Computed values

According to GW (G₀W₀@PBE), Zr2Fe2AsI in R3m (at 10 GPa) has a calculated direct band gap of 0.744 eV. According to GGA-PBEsol, orthorhombic GaSc2Al3N6 in Amm2 has a calculated direct band gap of 1.648 eV. According to PBEsol0, cubic zinc monoselenide has a calculated direct band gap of 2.778 eV. As measured, it has a band gap of 2.69 eV (direct). According to DFT-LDA, Sn3GeO8 in C2/m (+4.5% biaxial strain in the (010) plane) has a calculated direct band gap of 0.397 eV.